Simulation summary

According to r2SCAN, N trapped at a vacancy of Co in CoSi in P213 (N next to 3 Si and 1 Co) (remark: not checked against measurements) has an Eb of interstitial N to the vacancy (no ZPE, Eb > 0 for attraction) of 0.74 eV and an interstitial N–vacancy binding energy including zero-point energy (positive = attractive) of 0.76 eV.
At the RPBE on rescaled r2SCAN geometries level, N trapped at a vacancy of C in V2AlC in P63/mmc (N next to 6 V) (remark: not checked against measurements) shows an Eb of interstitial N to the vacancy (no ZPE, Eb > 0 for attraction) of 2.86 eV and an energy released when the vacancy captures an interstitial N atom (positive if exothermic, with r²SCAN zero-point correction) of 2.86 eV.
According to PBEsol on rescaled r2SCAN geometries, the bound N–vacancy pair, with the vacancy on the C site, in hexagonal Ti₂AlC in P6₃/mmc, hexagonal (N next to 6 Ti) (remark: not checked against measurements) has an Eb of interstitial N to the vacancy (no ZPE, Eb > 0 for attraction) of 4.07 eV and an energy released when the vacancy captures an interstitial N atom (positive if exothermic, with r²SCAN zero-point correction) of 4.06 eV.
At the r2SCAN+rVV10 on rescaled r2SCAN geometries level, the bound N–vacancy pair, with the vacancy on the Al site, in hexagonal Ta₂AlC in P6₃/mmc, hexagonal (N next to 3 Al and 2 Ta) (remark: not checked against measurements; a site further from the vacancy may bind it more) shows an Eb of interstitial N to the vacancy (no ZPE, Eb > 0 for attraction) of -0.16 eV and an energy released when the vacancy captures an interstitial N atom (positive if exothermic, with r²SCAN zero-point correction) of -0.16 eV.